{"compound": "In2Al3P5", "space_group": "Imm2", "system": "(100) surface, 4.0 Å film", "method": "PET-OMat-S (machine-learned potential)", "E_surf [J/m2]": 0.6}
{"compound": "rock salt titanium(III) nitride (001) surface", "system": "6.3 Å thick film", "method": "WC", "remark": "doubtful: it includes the strain energy of another functional's geometry", "E_surf [J/m2]": 1.4}
{"compound": "Al₆P₂As₃Sb (010) surface", "space_group": "Cm", "system": "18.2 Å thick film", "method": "r²SCAN", "E_surf [J/m2]": 0.8}
{"compound": "Fe₂MoB₄ (001) surface", "space_group": "Immm", "system": "18.8 Å thick film", "method": "CHGNet 0.3.0 (machine-learned potential)", "E_surf [J/m2]": 1.1}
{"compound": "ordered Mg₀.₅Zn₀.₅O (001) surface", "space_group": "I4₁/amd", "system": "8.5 Å thick film", "method": "rigid-ion Morse (force field)", "E_surf [J/m2]": 1.1}
{"compound": "MoNbAs₂ (100) surface", "space_group": "Imm2", "system": "10.0 Å thick film", "method": "r²SCAN", "remark": "doubtful: it includes the strain energy of another functional's geometry", "E_surf [J/m2]": 2.0}
{"compound": "Sn₂Ni₃Ag₂ (010) surface", "space_group": "Cm", "system": "4.0 Å thick film", "method": "r2SCAN+rVV10", "remark": "doubtful: it includes the strain energy of another functional's geometry", "E_surf [J/m2]": 1.3}
{"compound": "TaTiSiGe (010) surface", "space_group": "Cm", "system": "5.4 Å thick film", "method": "optB86b-vdW", "remark": "doubtful: it includes the strain energy of another functional's geometry", "E_surf [J/m2]": 2.0}
{"compound": "CaZrS3", "space_group": "Pnma", "system": "(010) surface, 7.4 Å film", "method": "PET-OMat-S+D3(BJ) (machine-learned potential)", "E_surf [J/m2]": 0.9}
{"compound": "monoclinic hafnium(IV) oxide (001) surface", "system": "7.9 Å thick film", "method": "LDA", "remark": "doubtful: it includes the strain energy of another functional's geometry", "E_surf [J/m2]": 2.1}
{"compound": "Ni₃Ru (100) surface", "space_group": "Pmmn", "system": "6.2 Å thick film", "method": "PET-OMat-S (machine-learned potential)", "E_surf [J/m2]": 2.1}
{"compound": "HfVO4", "space_group": "Cmmm", "system": "(010) surface, 13.2 Å film", "method": "GGA-PBEsol", "E_surf [J/m2]": 0.6}